DFT results

When α-In2Se3-type Ga2S2Se QL, atomic order S-Ga-Se-Ga-S (bottom first) (homogeneous polarization reversal with the lattice held fixed) is calculated with HSE06 on r2SCAN+rVV10 geometries (remark: not checked against measurements; not at this method's own saddle), the switching barrier is 56.51 meV per 5-atom cell. We ran DFT (PBEsol) on an α-In2Se3-type monolayer of Al2O3 (uniform polarization reversal at fixed lattice) (remark: not checked against measurements) and found that its switching barrier is 57.99 meV per 5-atom cell. When an α-In2Se3-type monolayer of In2S2Se (S-In-S-In-Se from the bottom) (fixed-lattice uniform reversal, polar form with bottom tetrahedral metal) is calculated with r2SCAN meta-GGA (remark: not checked against measurements), the switching barrier (from the polar form) is 62.13 meV per 5-atom cell and the switching barrier (back from the reversed form) is 63.14 meV per 5-atom cell.